DFT results

* pristine p(2×2)-reconstructed Si(100) with buckled dimers, Cl atom (in Cl2Ge; bonded to Ge, and to Si of the surface; one of 2 alike) of reacted GeCl4 (split into Cl2Ge (on Si) and 2 × Cl (on Si)), coverage = 0.85/nm2: r²SCAN+rVV10 (remark: other products may be lower) bond length Cl-Ge 2.47 Å, bond length Cl-Si (to the surface) 2.31 Å, height above the adsorbate-free surface's top heavy atom 1.7 Å
* the product complex of the gas-phase reaction CH3CH2SH + Si(OCH3)(OSiH3)3 → CH3OH + Si(OSiH3)3(SCH2CH3), singlet; second reactant: a molecular model of a methoxy group; surface modeled: silica: PW6B95-D3(BJ)//ωB97X-D3(BJ) (remark: not checked against measurements) enthalpy at 298 K relative to the separated reactants 22.2 kJ/mol